formula, symmetry, system, functional, electron deformation potential [eV]
MoPo2, P63/mmc, "temperature: 600, bands: hse06, carriers: electrons, doping: 19", "strained cells' levels (r2SCAN, without spin-orbit coupling)", 1.5
Cu₂HgSiTe₄, No. 82, "temperature: 600, bands: hse06, carriers: electrons, doping: 19", "strained cells' levels (r2SCAN, without spin-orbit coupling)", 6.0
perovskite BaHfS₃, -, "temperature: 600, bands: hse06, carriers: electrons, doping: 19", "strained cells' levels (r2SCAN, without spin-orbit coupling)", 2.5
Hf₃Ni₃Sb₄, No. 220, "temperature: 300, bands: hse06, carriers: electrons, doping: 19", "strained cells' levels (r2SCAN, without spin-orbit coupling)", 0.8
CdSbP, No. 92, "temperature: 600, bands: hse06, carriers: electrons, doping: 19", "strained cells' levels (r2SCAN, without spin-orbit coupling)", 1.1
SnAs₂, No. 55, "temperature: 300, bands: hse06, carriers: electrons, doping: 19", "strained cells' levels (r2SCAN, without spin-orbit coupling)", 2.6
HgS, No. 15, "temperature: 600, bands: hse06, carriers: electrons, doping: 19", "strained cells' levels (r2SCAN, without spin-orbit coupling)", 1.1
ordered Cd₀.₅Zn₀.₅Sb₂, No. 76, "temperature: 600, bands: hse06, carriers: electrons, doping: 19", "strained cells' levels (r2SCAN, without spin-orbit coupling)", 1.5
Sr₃BN₃, No. 123, "temperature: 900, bands: hse06, carriers: electrons, doping: 19", "strained cells' levels (r2SCAN, without spin-orbit coupling)", 1.2
SbSiTe₃, No. 148, "temperature: 600, bands: hse06, carriers: electrons, doping: 19", "strained cells' levels (r2SCAN, without spin-orbit coupling)", 4.6
Zn₂In₃GaO₈, No. 166, "temperature: 300, bands: hse06, carriers: electrons, doping: 19", "strained cells' levels (r2SCAN, without spin-orbit coupling)", 5.5
Hf₃Co₂Cu₂Sb₄, No. 115, "temperature: 300, bands: hse06, carriers: electrons, doping: 19", "strained cells' levels (r2SCAN, without spin-orbit coupling)", 0.4
hexagonal InGaO₃, No. 194, "temperature: 300, bands: hse06, carriers: electrons, doping: 19", "strained cells' levels (r2SCAN, without spin-orbit coupling)", 6.9
BiInSnGeTe₆, No. 147, "temperature: 900, bands: hse06, carriers: electrons, doping: 19", "strained cells' levels (r2SCAN, without spin-orbit coupling)", 1.2
V₂O₅, No. 12, -, "strained cells' levels (r2SCAN, without spin-orbit coupling)", 1.4
K4Sn2Sb2BrCl, R3m, "temperature: 600, bands: hse06, carriers: electrons, doping: 19", "strained cells' levels (r2SCAN, without spin-orbit coupling)", 4.7